* ordered CuSbSe0.75S0.25Te (Pm): PBEsol+D3(BJ) (remark: doubtful: it includes the strain energy of another functional's geometry) alloy formation enthalpy from the R-3m parent compounds CuSbSeTe and CuSbSTe 0.777 meV per atom